Computed values

PBE0 run on quartz (SiO₂) [P3₂21], Al_Si–Ga_Si center (remark: the host may rearrange around Al_Si–Ga_Si(+1)) finished: binding energy (Al_Si⁺¹ + Ga_Si⁰ → (Al_Si-Ga_Si)⁺¹, positive = bound) = 0.77 eV
HSE06 run on monoclinic ZrO2 [P21/c], Ge on Zr's site next to interstitial O finished: binding energy (Fermi level at the host's own trapped hole's level, positive = bound) = 0.14 eV, binding energy (EF = Ev + Eg/2, positive = bound) = 0.39 eV, binding energy (n-type limit, EF = Ec, positive = bound) = -0.18 eV, binding energy (neutral defects, positive = bound) = 0.48 eV
HSE06 run on alpha-Al₂O₃, Ge_Al–Hᵢ center (remark: some electrons of Ge_Al(-3) may be the host's own) finished: binding energy (n-type limit, EF = Ec, positive = bound) = 0.15 eV
HSE06 run on sphalerite (ZnS), Al_Zn–V_Zn center (remark: the host may rearrange around Al_Zn–v_Zn(+1)) finished: binding energy (Al_Zn⁺¹ + V_Zn⁰ → (Al_Zn-V_Zn)⁺¹, positive = bound) = 0.33 eV